Computed values

HNEt2 adsorbed on bare CoSi2(111), ending in a Si-Co-Si trilayer, coverage 0.91 per nm², intact | rev-vdW-DF2 | shortest bond from adsorbate N to surface Si 2.00 Å
(001)-oriented SrRuO3/P4mm-PbTiO3/SrRuO3 heterostructure with SrO-terminated electrodes under short-circuit boundary conditions, 25 cation planes thick, ending in TiO2, cubic perovskite SrRuO3 strained to fit the film, abrupt single-domain model, planes counted from the interface that the polarization points away from | r2SCAN+rVV10 (remark: not checked against measurements) | density of states at the Fermi level in cation plane 25 0.15 per eV per cation
orthorhombic LaSn2 [Cmmm], r2SCAN structure, axes a < c < b | r2SCAN + Boltzmann transport with a constant mean free path (remark: this method missed its lab check) | apparent carrier density from the size of the mean Hall coefficient at 295 K 3.19 ×10²² cm⁻³ | Hall mobility at 295 K per nm of mean free path 0.997 cm²/(V s)
gaseous tris(trimethylsilyl)antimony (Sb(SiMe3)3), Sb atom (bonded to 3 Si), isolated molecule | r2SCAN+rVV10 | bond length Sb-Si 2.58 Å
Al(CH3)2/Ru(10-11) | r2SCAN+rVV10//rev-vdW-DF2 (remark: the same calculation in rev-vdW-DF2 missed its lab check; some starts fell apart, so it may be short-lived) | formation energy (against Al(s), CH4(g) and H2(g)) -0.89 eV
amorphous Ga-Zn-O with Ga:Zn = 5:1, Ga atom (neighbours O at 1.84, 1.86, 1.89, 1.96 and 2.06 Å; nearest metal Ga at 2.84 Å; 2.56 Å from the defect) at an O vacancy (charge +2; the missing O was bonded to 3 Ga; nearest metals Ga at 2.3 Å, Ga at 2.3 Å, Ga at 2.6 Å, Ga at 2.8 Å and Ga at 3.5 Å) | r²SCAN (remark: not checked against measurements; a learned potential made the glass; without the cell's charged background, about 0.2 eV higher per unit of positive charge; with the core hole its sign may differ) | initial-state Ga 1s binding-energy shift (relative to its element's mean in the defect-free film) -0.21 eV | initial-state Ga 1s binding-energy shift (relative to the same atom without the defect) -0.34 eV
reduced-density amorphous InGaZnO4 (ρ = 4.75 g cm⁻³), Ga atom (bonded to 4 O; 3.98 Å from the defect) at an O vacancy holding one H (charge -1; as H on metal; the missing O was bonded to 1 Ga and 2 Zn; nearest metals Ga at 1.8 Å, Zn at 2.3 Å, Zn at 2.7 Å, In at 3.1 Å and Ga at 3.8 Å) | HSE06 on r2SCAN geometries (remark: such values missed their lab check; a learned potential made the glass; metals trap two of the electrons, and in HSE06 such forms are almost never as stable as charge +1) | quadrupole coupling C_Q of ⁷¹Ga 36.4 MHz
gaseous Ge(OH)3, name: trihydroxogermanium | ωB97X-D3(BJ) | Ge-O distance (center to ligand) 1.779 Å | O-Ge-O angle 107 degrees
the reaction Ir(MeCp)(chd)* → Ir(cyclo[C(CH2)CHCHCHCH])(chd)* + H* on Ir(111) precovered with 1.2 (MeCp) per nm², 1.61 nm² cell, chd: 1,3-cyclohexadiene | harmonic transition-state theory on rev-vdW-DF2 (remark: this method missed its lab check on clean surfaces' barriers; may be too fast, as any rise to the separated fragments isn't counted) | log10 of the forward rate constant in s⁻¹ (200 °C) 6.1 | log10 of the forward rate constant in s⁻¹ (300 °C) 7.2 | log10 of the forward rate constant in s⁻¹ (400 °C) 8.0
amorphous Al2O3 with 7.2×10¹⁴ OH/cm², trimethylaluminium adsorbed on a full inhibitor layer of aniline (bound by aniline + OH* → C6H6N* + H2O; 4.5 per nm²), 1.11 nm² cell, gas at 10 Pa | transition-state theory on HSE06-D3(BJ)//r2SCAN+rVV10 (remark: not checked against measurements; one patch of a glass that a learned potential made; the slab has a lower form; with estimated vibrations) | log10 of the equilibrium fractional coverage by the intact molecule, ignoring reactions (250 °C) -12.1
tetragonal Al3Ta [I4/mmm], aluminum-on-tantalum-site plus tantalum monovacancy pair, D022 structure | PBEsol + transition-state theory with r2SCAN vibrations (remark: the same calculation in r2SCAN missed its lab check on diffusion in compounds) | log10 of the defect's own diffusion coefficient in cm²/s at 300 °C (along c) -46.0
standard-density a-SiO2 network prepared by the bond-switch technique, one H2O molecule, at one cell's bottleneck, in a ring of 8 Si and 8 O atoms, centred 1.98 Å from the nearest atom of the undisturbed glass, closest contact H to O 1.60 Å | PBE0-D3(BJ) on r2SCAN+rVV10 geometries (remark: not checked against measurements; the glass is a bond-switching model) | barrier to permeation (highest point of the easiest path through the glass, relative to the free gas) 0.53 eV | barrier to diffusion (highest point of the easiest path through the glass, relative to the lowest site) 1.08 eV